Computed values

zinc metasilicate ilmenite by PBEsol+U → ΔE (vs. Imm2 phase) -98.66 meV/atom
zinc-blende Si₀.₅Ge₀.₅ by r²SCAN+rVV10 → ΔE (vs. Imm2 phase) 4.04 meV/atom
BaCaO₆Zr₂ (P4/mmm) by revPBE (remark: doubtful: it includes the strain energy of another functional's geometry) → ΔE (vs. Imm2 phase) 37.85 meV/atom
4H-SiC (P63mc), started as P63mc (form 2) by r²SCAN+D3(BJ) → ΔE (vs. Imm2 phase) -763.6 meV/atom
NaLaZr2O6 (I-42m) by PBE → ΔE (vs. Imm2 phase) 16.50 meV/atom
indium(III) telluride (P3m1) by r²SCAN+D3(BJ) (remark: doubtful: it includes the strain energy of another functional's geometry) → ΔE (vs. Imm2 phase) 256.7 meV/atom